Computed values

## silicon carbide (110) [F-43m]/lutetium nitride (100) [Fm-3m]
r2SCAN+rVV10 results
work of separation W_sep: 1.35 J m-2
shortest interatomic distance across the interface: 1.83 Å
dipole-induced potential shift at the interface: 2.10 eV

## InGaSb2(112) [P-4m2] [zincblende (110)]/aluminum antimonide (110) [F-43m] heterointerface
r2SCAN+rVV10 results
remark: not checked against measurements
valence band offset of InGaSb2 with respect to AlSb: 0.51 eV
conduction band offset of InGaSb2 with respect to AlSb: -0.89 eV